Computed values

With r²SCAN+U, we obtain for the lithium chromium oxide Li4CrO4 (Cmcm) a magnetisation of 0.27 T.
Calculations on the gadolinium nickel oxide GdNi7O12 (Im-3) with r²SCAN+U yield a magnetisation of 0.87 T and a spin polarisation at Fermi level of 100 %.
Calculations on the sodium lead plutonium chloride NaPb2PuCl8 (P2/m) with r²SCAN+U yield a magnetisation of 0.16 T.
Calculations on the rubidium neptunium chloride Rb5Np2Cl12 (P-1) with r²SCAN+U yield a magnetisation of 0.13 T and a spin polarisation at Fermi level of 100 %.